Simulation summary

1. Al substituting for Co at the coincidence interface of Si-terminated CoSi2(111) with N-terminated WC-type TaN(0001), substituting on the most open Co site, one solute atom per 0.86 nm², matched at 7:12 surface cells, rotated by 10.9°, TaN strained by -2.2% and -2.2%: r²SCAN (remark: not checked against measurements; an idealized interface, with no sites tried inside the TaN; a lower structure may exist; the clean interface may be only metastable; the solute relaxes over 1 Å off that site) impurity segregation energy with respect to a substitutional lattice site in bulk CoSi2 (negative if bound) -0.40 eV
2. P substituting for Si at the Σ5 (310)[001] symmetric tilt grain boundary in fluorite CoSi2, substituting for Si 3.0 Å from the boundary plane, one solute atom per 0.89 nm²: r²SCAN (remark: not checked against measurements) impurity segregation energy with respect to a substitutional lattice site in bulk CoSi2 (negative if bound) -0.18 eV
3. Mn incorporated on the Si sublattice where Si-terminated CoSi2(111) meets β-Si3N4(0001) in a coincidence lattice, solute coverage 1 atom per 0.49 nm², 4:1 coincidence cell, 0° rotation, Si3N4 strained -1.2% and -1.2%: RPBE (remark: not checked against measurements; an idealized interface, with no sites tried inside the Si3N4) minimum segregation energy over all sites, relative to a substitutional site in bulk CoSi2 (negative if bound) -0.19 eV
4. S substituting for Si at the coincidence interface of Si-terminated CoSi2(111) with Si-terminated 3C-SiC(111), substituting for Si 1.0 Å from the interface plane, one solute atom per 1.10 nm², matched at 9:13 surface cells, rotated by 13.9°, SiC strained by 1.5% and 1.5%: r²SCAN (remark: not checked against measurements; an idealized interface, with no sites tried inside the SiC) impurity segregation energy with respect to a substitutional lattice site in bulk CoSi2 (negative if bound) -1.17 eV